α-quartz silicon(IV) oxide, defect pair of Al incorporated on the Si sublattice and C incorporated on the Si sublattice, charge +1, spin 1, about C1 symmetry, nucleus: O with 1 Si at 1.68 Å and 1 Al at 1.81 Å, 4.07 Å from the atom with the most spin by HSE06 → ¹⁷O hyperfine coupling (A$_{xx}$ + A$_{yy}$ + A$_{zz}$)/3 -22.1 MHz, oxygen-17 anisotropic hyperfine constant b, defined by A∥ = a + 2b -54.8 MHz, ¹⁷O quadrupolar coupling constant C$_{Q}$ -11.5 MHz, EFG asymmetry (V$_{xx}$ − V$_{yy}$)/V$_{zz}$ 0.68, spin density integrated over the atom's Voronoi cell 0.711 electrons, local s-channel spin population (PAW-sphere projection) 0.011 electrons
monoclinic hafnium(IV) oxide in P2$_{1}$/c, #14, interstitial Cu, charge 0, spin 1/2, about C1 symmetry, nucleus: O with 4 Hf at 2.09 to 2.30 Å and 1 Cu at 2.20 Å, 2.2 Å from the atom with the most spin by PBEsol on HSE06 geometries (remark: this charge is never the stable one) → ¹⁷O hyperfine coupling (A$_{xx}$ + A$_{yy}$ + A$_{zz}$)/3 -48.3 MHz, oxygen-17 anisotropic hyperfine constant b, defined by A∥ = a + 2b -10.7 MHz, ¹⁷O quadrupolar coupling constant C$_{Q}$ 1.34 MHz, spin density integrated over the atom's Voronoi cell 0.078 electrons